- trigonal Tl2KRbTe2 in P-3m1, #164: r²SCAN+rVV10 distance to the next valence band 0.00 eV
- S2Br2 in Aea2: r²SCAN+rVV10 distance to the next valence band 0.00 eV
- monoclinic BiLaRb2Te4 in P2/m, #10: r²SCAN+rVV10 distance to the next valence band 0.02 eV
- monoclinic C12H9ClN4O3 in Cc, #9: r²SCAN+rVV10 distance to the next valence band 0.00 eV
- orthorhombic C5H4N4S in Ibam, #72: r²SCAN+rVV10 distance to the next valence band 0.00 eV
- tunisite (NaCa2Al4(CO3)4(OH)8Cl): r²SCAN+rVV10 distance to the next valence band 0.00 eV
- Li2TaN2F in Pmmn: r2SCAN meta-GGA distance to the next valence band 0.48 eV
- monoclinic MgCaLiSiN3 in C2/m, #12: r2SCAN meta-GGA distance to the next valence band 0.53 eV
- Ga2SnGeS6 in Fdd2: r²SCAN+rVV10 distance to the next valence band 0.00 eV
- cubic Bi5AgS8 in F-43m, #216: r²SCAN+rVV10 distance to the next valence band 0.07 eV
- Sr2LaAgTe4 in P2/m: r²SCAN+rVV10 distance to the next valence band 0.36 eV
- orthorhombic SCl2 in P212121, #19: r²SCAN+rVV10 distance to the next valence band 0.00 eV
- orthorhombic ScLaSe3 in Pnma, #62: r²SCAN+rVV10 distance to the next valence band 0.05 eV
- MgAl2TeS6 in C2/c: r2SCAN meta-GGA distance to the next valence band 0.00 eV
- orthorhombic AuCsTe in Pmma, #51: r²SCAN+rVV10 distance to the next valence band 0.33 eV
- tetragonal K5PPo in P4/mmm, #123: r²SCAN+rVV10 distance to the next valence band 0.00 eV
- C19H9F6O3P in R-3c: r²SCAN+rVV10 distance to the next valence band 0.00 eV
- trigonal Ag2KCs3H6 in P-3m1, #164: r²SCAN+rVV10 distance to the next valence band 0.24 eV
- tetragonal YBaS2F in P4/mmm, #123: r²SCAN+rVV10 distance to the next valence band 1.16 eV
- monoclinic Ga2InSb3 in Cc, #9: r²SCAN+rVV10 distance to the next valence band 0.00 eV
- rhombohedral U3PtK2O12 in R-3m, #166: r2SCAN meta-GGA distance to the next valence band 0.26 eV
- rhombohedral Bi2Ba3Te2S4 in R-3m, #166: r²SCAN+rVV10 distance to the next valence band 0.65 eV
- triclinic C20H18N4 in P-1, #2: r²SCAN+rVV10 distance to the next valence band 1.17 eV
- triclinic C15H22O3 in P1, #1: r²SCAN+rVV10 distance to the next valence band 0.20 eV